compound & space group & method & spin Hall conductivity in r2SCAN with the spin along its own flow [ħ/e S/cm] & spin Hall conductivity in r2SCAN [ħ/e S/cm] \\
\hline
Pt$_{3}$Sc$_{2}$Ca & P4/mmm & r²SCAN, intrinsic part, bands filled at 300 K & 242 & 263 \\
half-Heusler BiCoHf & - & r²SCAN, intrinsic part, bands filled at 300 K & 0 & -3 \\
Ta$_{3}$SiC & Cmcm & r²SCAN, intrinsic part, bands filled at 300 K & 39 & -479 \\
Ta$_{2}$InSe$_{4}$ & Imm2 & r²SCAN, intrinsic part, bands filled at 300 K & 45 & -49 \\